HSE06 run on HfO2 (hafnium oxide) in Pbcn, (001) surface, 10.4 Å film finished: computed direct gap E_g,dir = 5.133 eV; vs expt.: bulk HfO2 (phase not stated): smallest direct gap 5.9 eV
LDA run on PtAu3 in R-3m, (11-20) surface, 8.5 Å film (remark: doubtful) finished: DOS within ~0.2 eV of E_F = 0.465 states/eV per atom
HSE06 run on NdPdPb2 in Cmcm finished: computed band gap = 0.00 eV
MACE-MPA-0 (machine-learned potential) run on K2Na2OBr2 in I4/mmm finished: mean atomic volume = 28.7 Å³/atom
r2SCAN+D3(BJ)-ATM run on HfTaGe(100) slab in I4/mmm, 7.7 Å film finished: surface formation energy = 2.71 J/m²
PBEsol run on TiRh, (001) slab, about 8 Å thick, with Au for the outermost Rh finished: DOS within ~0.2 eV of E_F = 0.912 states/eV per atom, degree of spin polarisation around E_F = -0.91 %, maximum atom-resolved spin moment = 0.434 Bohr magnetons
HSE06 run on Sr2PtZn3Ga4 in P-4m2, neutral missing strontium atom (v_Sr), 30-atom cell finished: DOS within ~0.4 eV of E_F = 0.356 states/eV per atom
rev-vdW-DF2 run on TaWMo2S8 in Pm, neutral tungsten antisite on the molybdenum site (W_Mo) (site 2 of 2), 24-atom cell, from the pure elements (remark: doubtful: it includes the strain energy of another functional's geometry) finished: formation energy E_f = 0.24 eV
vdW-DF3-opt2 run on HgZn2Te3(010) slab in Imm2, 6.6 Å film finished: computed band gap = 1.11 eV
HISS run on K2PtH4(100) slab in P4_2/mnm, 5.6 Å film finished: computed band gap = 4.60 eV
r²SCAN run on Cs2NpBr6 in Fm-3m finished: maximum atom-resolved spin moment = 3.306 Bohr magnetons
SevenNet-0 (machine-learned potential) run on In3Ga3PAs5 in P1 finished: E_f = -0.28 eV per atom
r²SCAN run on Hf5Ge4 in P6_3/mcm, neutral missing germanium atom (v_Ge) (8-fold site), 36-atom cell, Ge-rich finished: formation energy E_f = 0.98 eV
LDA run on Ga2Al2AsSb3 in Pmm2, neutral As-on-Ga antisite (next to 2 As and 2 Sb), 32-atom cell, from the pure elements (remark: doubtful: it includes the strain energy of another functional's geometry) finished: formation energy E_f = 1.30 eV
vdW-DF run on SrAu6Si in R-3m finished: computed band gap = 0.00 eV
PBEsol run on CeNi2Si2 in I4/mmm, (100) surface, 6.0 Å film finished: net spin moment = 0.10 μ_B/atom
PBEsol+SOC run on UIrSi3 in I4mm (remark: doubtful) finished: DOS within ~0.4 eV of E_F = 1.225 states/eV per atom, maximum atom-resolved spin moment = 1.424 Bohr magnetons, max. abs. orbital moment on a single atom = 1.860 Bohr magnetons
HSE06 run on AgZnCdGaTe4 in Pm finished: mean atomic volume = 31.7 Å³/atom
HSE06 run on Rh3Al4(0001) slab in R-3m, 20.2 Å film (remark: doubtful: it includes the strain energy of another functional's geometry) finished: surface formation energy = 1.59 J/m²
HSE06 run on NiPt(001) slab in I4_1/amd, 7.6 Å film finished: computed band gap = 0.00 eV; vs expt.: bulk Pt0.5Ni0.5 (alloy, disordered fcc, Fm-3m): band gap 0 eV (a metal, no gap)
MS-PBEl run on Au2AgInSb in P3m1, (11-20) surface, 8.6 Å film finished: workfunction = 4.37 eV
HSE06 run on AgCu2I4 in I-4, neutral Ag vacancy, 35-atom cell, from the pure elements (remark: doubtful: it includes the strain energy of another functional's geometry) finished: formation energy E_f = 1.52 eV
HISS run on GdPdTl in P-62m, (10-10) surface, 20.0 Å film (remark: doubtful: it includes the strain energy of another functional's geometry) finished: surface formation energy = 1.25 J/m²
mBEEF run on Ag2Cu4Al(11-20) slab in R3m, 6.8 Å film finished: workfunction = 4.31 eV
MS1 run on HfZrAg in P4/nmm, neutral interstitial oxygen atom (O_i), 24-atom cell finished: DOS within ~0.4 eV of E_F = 0.773 states/eV per atom
LDA run on IrCo2Al3 in P4/mmm finished: DOS within ~0.4 eV of E_F = 0.399 states/eV per atom, maximum atom-resolved spin moment = 0.000 Bohr magnetons
PBEsol run on Co2Zn2Ga in P4/mbm (remark: without LO-TO splitting) finished: highest-frequency Γ mode without LO–TO splitting = 341 cm-1
PBEsol run on Pd3Au(100) slab in I4/mmm, 7.9 Å film finished: workfunction = 5.32 eV
PET-MAD-S 1.6 (machine-learned potential) run on Sc2GeTe4 in C2/m, Al substituting for Ge, 1 in 5 finished: substitution energy E_sub = -0.66 eV
HSE06 run on ZnRhF6(10-10) slab in R-3, 7.2 Å film (remark: doubtful: this k-mesh is coarse for a metal) finished: valence band maximum below the vacuum level = 9.41 eV
PBEsol run on ordered Ba2Si0.5Ge0.5Te4 in Pm finished: harmonic mean of the directional hole effective masses = 0.245 m_e, ω_max(Γ) of the simulation cell = 353.2 cm-1, E_mix (ref. Ba2SiTe4 and Ba2GeTe4, both P21/m) = 0.656 meV atom⁻¹
PBEsol run on InSn2Te4 in I-42d, (110) surface, 11.1 Å film finished: DOS within ~0.2 eV of E_F = 0.169 states/eV per atom